First-principles data

Formula & Theory & Frequency of the most intense infrared-active mode [cm-1] & IR intensity of the strongest mode [km/mol per formula unit] & Volume-normalized sum of all IR mode intensities [km/mol per Å³] & Relative contribution of the strongest band to the total infrared intensity [%] & Highest Γ-point phonon frequency without LO–TO splitting [cm-1] \\
\hline
orthorhombic antimony sulfide & r²SCAN+rVV10 & 111 & 1521 & 32.06 & 38 & 343 \\